Simulation summary

Within DFT (r2SCAN), amorphous Si50B38P12 oxide (remark: a learned potential made the glass) is found to have a static dielectric constant of 3.74.